{"formula": "Sc4PAsBi2", "sg": "P2/m", "xc": "r²SCAN", "volume [Å³ per atom]": 23.1}